First-principles data

compound, system, functional, bond order (Wiberg) of the Ga–P linkage to the departing fragment, IAO partial charge of the central Ga [e], IAO partial charge of the leaving phosphorus atom [e]
second TS in the oxidation of the Ga-P linkage of the Ga(OH)2(H2O)-PH2 GaP cluster by H2O2 in aqueous solution, "1 further explicit water, etchant at 1 mol/L, multistep oxidation; at this point: 3 H transfers", ωB97M-V/SMD//B3LYP-D4, 0.76, 1.16, -0.03